Calculated properties

* tetragonal Y5AuIn4 [P4/mmm]: r²SCAN saturation magnetization 0.004 T, P(EF) 3 %